Simulation summary

We ran DFT (r2SCAN) on InAlP2 (P-4m2) with Be on 3.12% of the Al sites (3.4×10²⁰ cm⁻³) (ordered alloy, periodic array of neutral dopants, at the undoped r2SCAN lattice, site symmetry -42m) (remark: not checked against measurements) and found that its average Be nearest-neighbor distance is 2.253 angstrom, its distance of Be from the ideal lattice position is 0.00 angstrom and its average distance from the original host atom to its nearest neighbors before substitution is 2.389 angstrom.